Simulation summary

[SCAN] AlTa2C (R3m): electronic DOS in a window of about ±0.2 eV centered on the Fermi energy = 0.305 states/eV per atom, average Fermi velocity = 6.143 10⁵ m/s
[DFT (LDA)] ordered Cd0.75Zn0.25Se0.25Te0.75 (R3m): E_form = -0.41 eV atom⁻¹
[revTPSS] ordered Sn0.2Ge0.8 (R3m), uniaxial strain ∥ [0001]: -1.6%: electronic DOS in a window of about ±0.2 eV centered on the Fermi energy = 0.042 states/eV per atom
[revM06] Cs2N3I (P4/mbm): calculated electronic band gap = 6.57 eV
[DFT (LDA)] MoTaS3Te (P3m1), -1% biaxial strain parallel to (0001): calculated electronic band gap = 0.00 eV
[DD-r2SCANH] Ga3AlN4 (P-43m), +0.8% biaxial strain in the (001) plane: calculated electronic band gap = 3.99 eV [experiment: Al0.25Ga0.75N (alloy, amorphous): optical gap 4.1 eV (film, from transmission cutoff near 300 nm, UV-visible transmission)]
[OFR2] ordered Zn0.5Cd0.5At2 (P2221): calculated electronic band gap = 1.88 eV
[MS-PBEl] W2GaC (P63/mmc), at 4.5 GPa: electronic DOS in a window of about ±0.2 eV centered on the Fermi energy = 0.511 states/eV per atom
[GAM] PbAl2Co2Si (Imma): electronic DOS in a window of about ±0.4 eV centered on the Fermi energy = 0.454 states/eV per atom, spin polarization near the Fermi level = 2.00 %, largest on-site spin moment = 0.602 Bohr magnetons
[DFT-PBEsol] Cu5Ag (P-62m): second-order elastic constant C33 = 263.1 GPa, second-order elastic constant C44 = 45.25 GPa, unscreened plasma energy averaged over polarisation directions = 8.303 eV, Drude ħω_p (ab-plane component) = 8.309 eV, free-carrier plasma energy in the c direction = 8.293 eV, directionally averaged resistivity–mean free path product = 7.299 10⁻¹⁶ Ω m²
[DFT-PBEsol] InMnAgTe3 (P1), -1.5% biaxial strain parallel to (100): average volume per atom = 31.2 A^3/atom
[r2SCAN+rVV10] InMn2CuTe4 (I-42m): E_form = -0.44 eV atom⁻¹